Simulation summary

At the PET-OMAD-S (machine-learned potential) level, TaNb [Fd-3m] shows a heat of formation of 0.01 eV per atom.